Calculated properties

- Ni4CoMn4Mg in #83: DFT-r2SCAN formation energy per atom -0.26 eV per atom
- Mo3Ca2O8 in #186: DFT-r2SCAN formation energy per atom -2.51 eV per atom
- GeF2 in #62: r2SCAN+rVV10 formation energy per atom -2.15 eV per atom [observed: GeF2 (P212121): formation enthalpy = -157.35 kcal/mol (298 K)]
- CrCa2SbO6 in #11: r2SCAN+U formation energy per atom -2.61 eV per atom